the protonolysis reaction Zr(NH$_{2}$)$_{3}$Cl(g) + NH$_{3}$(g) → Zr(NH$_{2}$)$_{4}$(g) + HCl(g) was studied in collision-limit rate theory on ωB97M-V//ωB97X-D3(BJ) (remark: this method missed its lab check on rates; no saddle was found, and the real rate may be far lower), where its log10 of an upper bound on the fraction of collisions that lead to reaction at 100 °C in the high-pressure limit equals -15.4, its log10 of an upper bound on the fraction of collisions that lead to reaction at 200 °C in the high-pressure limit equals -12.1, its log10 of an upper bound on the fraction of collisions that lead to reaction at 300 °C in the high-pressure limit equals -9.9 and its log10 of an upper bound on the fraction of collisions that lead to reaction at 400 °C in the high-pressure limit equals -8.4. Within r2SCAN, titanium incorporated on the indium sublattice in InP (indium(III) phosphide) (charge +1, atom: In with 4 P at 2.55 to 2.61 Å, 4.2 Å from the defect) is found to have a ground-state q$_{Bader}$(In) of 0.83 e and a change in In Bader charge relative to the perfect crystal of 0.01 e. Within optB86b-vdW, a bilayer of HfSSe (S-Hf-Se from the bottom) midway between AbC AbC and AbC BcA stacking (stacking sequence read from the bottom up, capital letters denote anions) (remark: not checked against measurements) is found to have an electrostatic potential step Δφ across the slab (vacuum above minus below) of -31.6 mV. Within r2SCAN ΔSCF on r2SCAN+rVV10 geometries, an F atom (in F5W; bonded to W; F-W 1.84 Å; one of 2 alike) of the adsorbed product of the step O-H* + WF6 → O-WF5* + HF on OH-terminated bixbyite In$_{2}$O$_{3}$(111) with a bridging OH density of 3.4 nm⁻² (surface coverage 0.56 nm⁻²) (remark: not checked against measurements; the product may have lower forms) is found to have an initial-state component of the F 1s binding energy shift with respect to F bound to W in gaseous WF$_{6}$ of -1.43 eV. Within r2SCAN+rVV10, AlN (wurtzite), Si content 6.25% of cation sites, compensating cation vacancies 2.08% of cation sites (Al$_{44}$Si$_{3}$N$_{48}$ SQS (one configuration), (0001) film strained biaxially by +3%, homogeneous +P to -P or reverse switching through the layered hexagonal structure) (remark: not checked against measurements) is found to have a ferroelectric switching barrier of 206.4 meV per formula unit, a relative energy of the reversed state (initial state = 0, dopants not redistributed) of -0.3 meV per formula unit and a P$_{s}$ along c (ΔP/2) of 122.7 μC cm⁻². Within r2SCAN+rVV10, polar orthorhombic (Pca21) Hf0.5Zr0.5O2 with Ti on 12.5% of the cation sites ((001) film at +2% biaxial strain, one quasi-random Hf14Zr14Ti4O64 cell, uniform polarization reversal with the polar and spacer layers swapping roles) is found to have a V‡ per cation site of 34.04 Å3 and a theoretical energy gap (at the transition state) of 3.40 eV. Within r2SCAN+rVV10, the reaction La-O + H2 → La-H + H-O of one molecule with one La-O bond in vitreous La$_{2}$O$_{3}$ (attack on La bonded to 7 O, cleaving one typical 2.41 Å bond to O that links 3 La, at 104° and 122° to that bond) (remark: this method missed its lab check on reaction energies; a learned potential made the glass; other bonds change too; the search is unsure in glasses with a metal; the attacked bond doesn't fully break; includes a lasting rearrangement of the glass; the product is barely a minimum) is found to have an energy change on reaction, starting from the free gas and the gas-free glass (negative when favoured) of 0.94 eV. Within r2SCAN with a full core hole, an O atom (neighbours Ga at 1.80 Å (which has 4 O), Ga at 1.87 Å (5 O), In at 2.19 Å (6 O); 2.49 Å from the defect) at an O vacancy (charge +2; the missing O was bonded to 2 In and 2 Ga; nearest metals In at 2.1 Å, Ga at 2.4 Å, Ga at 2.5 Å, In at 2.5 Å and Ga at 3.6 Å) in amorphous In-Ga oxide (In:Ga = 1:2) (1 eV broadening, energy scale calibrated to ZnO's measured peak) (remark: such values missed their lab check; a learned potential made the glass) is found to have a X-ray absorption onset E$_{onset}$ at the O K edge (0.25 Mb criterion) of 532.17 eV, an intensity-weighted mean energy of the O K-edge absorption (528–548 eV) of 538.77 eV, a 1st peak energy in O K-XANES (of 4 peaks) of 533.4 eV, an O K-edge XAS peak position (peak 2 of 4) of 535.0 eV, an O K-edge absorption peak energy (3rd of 4 peaks) of 540.0 eV and an O K-edge XANES peak energy (peak 4 of 4) of 547.2 eV.